Computed values

HSE06 + one-dimensional multiphonon theory predicts that Ti substituting for In neighboring an In-site vacancy (Ti_In–V_In) in bixbyite indium oxide (space group No. 206) (at In sites with 6 O neighbors (average 2.18 Å) and 6 O neighbors (average 2.19 Å), spin moment 2 μB in the +2 charge state and 1 μB in the +1 charge state) (remark: the same atoms are lower as another defect; the host also self-traps holes; from an extrapolated curve; the repulsion is overstated; such values missed their lab check badly, and real capture can be far faster) has a direct multiphonon capture cross-section at 300 K (hole capture at charge +1) of 4e-21 cm², a direct multiphonon capture cross-section at 150 K (hole capture at charge +1) of 6.1e-23 cm², a direct multiphonon capture cross-section at 450 K (hole capture at charge +1) of 2.8e-20 cm², a direct multiphonon capture coefficient at 300 K (hole capture at charge +1) of 2.1e-14 cm³/s and an activation energy of the capture cross-section near 300 K (hole capture at charge +1) of 0.14 eV.
RPBE//r2SCAN+rVV10 gives the clean Ag(111) surface after uptake of 4.6 H atoms/nm² (A = 0.86 nm² per surface cell) (remark: r2SCAN+rVV10 missed its lab check on level shifts) a work function of 4.42 eV and a change in work function from the unmodified surface of 0.16 eV.
r²SCAN predicts that silicon carbide (space group No. 216) (relaxed [100] tensile loading at a fixed hydrostatic pressure of 8 GPa, with the pressurized crystal as the stress and strain reference) has a distance between the Si-C neighbours that the load stretches most (at 0% tensile strain) of 1.865 Å, a distance between the Si-C neighbours that the load stretches most (at 1% tensile strain) of 1.868 Å, a distance between the Si-C neighbours that the load stretches most (at 2.5% tensile strain) of 1.873 Å, a distance between the Si-C neighbours that the load stretches most (at 5% tensile strain) of 1.882 Å, a distance between the Si-C neighbours that the load stretches most (at 7.5% tensile strain) of 1.893 Å and a distance between the Si-C neighbours that the load stretches most (at 10% tensile strain) of 1.905 Å.
DLPNO-CCSD(T)/CBS//B3LYP-D4 plus ωB97M-V/SMD solvation gives the cleavage of the Si–N bond of the silicon nitride cluster model Si(OH)3-NHSiH3 by HF in aqueous solution (microsolvated by 2 extra waters, 1 mol/L etchant, associative route) (remark: this method missed its lab check; ωB97M-V's Si-N barriers are far below those from measured etch rates) a Gibbs energy barrier at 25 °C (largest rise from the reactants or any minimum reached first) of 65.6 kJ/mol and a log10 of the Eyring rate per bond in s⁻¹ (25 °C, 1 mol/L of etchant) of 1.3.